We ran DFT (PBE) on the (001) elemental silicon surface (hydrogen-terminated film, 5.4 Å thick) and found that its electron affinity is 3.39 eV.
We ran DFT (PBEsol) on the (110) chromium(III) vanadate-III surface (thickness t = 4.6 Å) and found that its electron affinity is 6.23 eV.
We ran r2SCAN+D3(BJ) on a sheet of β-gallium monotelluride (1L nanosheet) and found that its electron affinity is 3.68 eV.
Experiment gives SnO2 (phase not stated) an electron affinity of 4.3 eV (conduction band minimum relative to vacuum). We ran HSE06 hybrid DFT on the (100) surface of alpha-PbO2-type SnO2 (space group Pbcn) (7.2 Å film) and found that its electron affinity is 6.55 eV.
We ran HSE06 hybrid DFT on the (10-10) surface of Ge3Sn (space group P-3m1) (10.8 Å film, hydrogen-capped) and found that its electron affinity is 3.69 eV.
Experimentally, GaAs (F-43m) has an electron affinity of 4.07 eV (p-type). We ran DFT (PBEsol) on the (10-10) wurtzite gallium monoarsenide surface (thickness t = 13.8 Å) and found that its electron affinity is 4.08 eV.
When the (010) Ga3PAs2 surface (space group Imm2) (thickness t = 5.9 Å) is calculated with SCAN, the electron affinity is 4.83 eV.
In the lab, Al2O3 (phase not stated) shows an electron affinity of 1 eV. We ran r2SCAN meta-GGA on the (010) surface of Al2O3 (space group Pnnm) (14.6 Å film) and found that its electron affinity is 4.05 eV.
When a sheet of InGaSeTe is calculated with PW91 (remark: doubtful), the electron affinity is 4.59 eV.
When the (11-20) ordered CdS0.5Se0.5 surface (space group R3m) (thickness t = 4.2 Å) is calculated with HSE06@PBE, the electron affinity is 3.58 eV.
We ran rSCAN on a sheet of Ti2N2ClBr (space group R3m) (layer count 2) (remark: doubtful) and found that its electron affinity is 5.38 eV.
When a (010) film of KO3Cl (with a thickness of about 11 Å) is calculated with DFT (PBEsol), the electron affinity is 1.64 eV.
We ran DFT-LDA on the (11-20) bismuth antimonide surface (space group R3m) (thickness t = 11.0 Å) and found that its electron affinity is 4.53 eV.
We ran DFT (PBE) on sulfur incorporated on the chlorine sublattice in a sheet of scandium trichloride (1 out of 24) and found that its electron affinity is 6.62 eV.
When the (11-20) surface of InGaAlSb3 (space group P3m1) (4.4 Å film) is calculated with DFT (PBEsol), the electron affinity is 3.82 eV.
We ran PBE0@PBE on the (010) surface of Zn2SSe (space group Pmc21) (13.4 Å film) and found that its electron affinity is 3.20 eV.
When the (110) surface of AlSb (F-43m) is measured, the electron affinity is 3.65 eV (single crystal, (110) face, photoelectric threshold minus gap). When the (110) surface of AlSb (space group F-43m) (8.7 Å film) is calculated with PBE+D3(BJ), the electron affinity is 3.96 eV.
We ran PBE+D3 on a sheet of gallium monoselenide and found that its electron affinity is 3.90 eV.
When a (100) film of HfO2 (about 9 Å thick, with Zr for the outermost Hf) is calculated with HSE06 hybrid DFT, the electron affinity is 1.49 eV.
When the (11-20) ordered ZnS0.5Te0.5 surface (space group P3m1) (thickness t = 8.1 Å) is calculated with DFT (PBE), the electron affinity is 3.42 eV.
When the (111) cubic plumbous fluoride surface (thickness t = 13.8 Å) is calculated with DFT (PBE), the electron affinity is 2.34 eV.
When the (010) InAl2GaAs3Sb surface (space group Cm) (thickness t = 4.2 Å) is calculated with PBE0@PBE, the electron affinity is 3.03 eV.
We ran r2SCAN meta-GGA on the (010) Y2Sc3N5 surface (space group Immm) (thickness t = 9.3 Å) and found that its electron affinity is 2.87 eV.
When the (11-20) SnSi2 surface (space group P3m1) (hydrogen-terminated film, 6.2 Å thick) is calculated with PW91, the electron affinity is 3.39 eV.
We ran rVV10 on a sheet of MoSeTe (space group R3m) (layer count 2) (remark: doubtful) and found that its electron affinity is 4.82 eV.
When the (11-20) LaBiS3 surface (space group P3m1) (thickness t = 4.6 Å) is calculated with HSE06@PBE, the electron affinity is 3.69 eV.
We ran rev-vdW-DF2 on a sheet of SnPt2S6 (space group C2/m) (layer count 2) and found that its electron affinity is 5.02 eV.
When a sheet of ordered Sb2Se0.5Te2.5 (space group P2/m) (layer count 2) is calculated with PBE+D3(BJ), the electron affinity is 4.35 eV.
We ran WC on the (11-20) ordered Sc0.5Al0.5N surface (space group P3m1) (thickness t = 6.7 Å) and found that its electron affinity is 2.12 eV.
When the (100) orthorhombic plumbous chloride surface (thickness t = 15.1 Å) is calculated with optB86b-vdW, the electron affinity is 3.07 eV.
We ran DFT (PBEsol) on the (11-20) KInS2 surface (space group R-3m) (thickness t = 5.8 Å) and found that its electron affinity is 2.87 eV.
We ran PBE+D3(BJ) on the (001) clinopyroxene magnesium metagermanate surface (space group C2/c) (thickness t = 5.1 Å) (remark: doubtful: the cells may differ in a second way, such as a distortion that only some of them made, so their differences needn't come from the stated change) and found that its electron affinity is 3.51 eV.